Simulation summary

With TASK, we obtain for O_i near the o-Hf<sub>0.5</sub>Zr<sub>0.5</sub>O<sub>2</sub>(100)/a-Al<sub>2</sub>O<sub>3</sub> interface (4.1 Å deep in the amorphous Al<sub>2</sub>O<sub>3</sub> measured from interface #1, number of Al bonds 3 for charge 0 e and 3 for charge -2 e) (remark: one site in one model; a metastable level in HSE06; its depth differs with its charge; the same calculation in HSE06 missed its lab check) a transition level above valence band of orthorhombic Hf0.5Zr0.5O2 (-1/-2) of 0.67 eV. Calculations on H_i near the o-Hf<sub>0.5</sub>Zr<sub>0.5</sub>O<sub>2</sub>(100)/a-SiO<sub>2</sub> interface (depth of 1.8 Å in amorphous SiO<sub>2</sub> from interface 1, 1 O neighbor(s) in charge state +1, 1 Si neighbor(s) in charge state -1) with TASK (remark: one site in one model; a metastable level in HSE06; the H stays a proton, with its electrons on the stack's own atoms; the same calculation in HSE06 missed its lab check) yield a transition level above valence band of orthorhombic Hf0.5Zr0.5O2 (+1/0) of 4.67 eV and a transition level above valence band of orthorhombic Hf0.5Zr0.5O2 (0/-1) of 1.22 eV.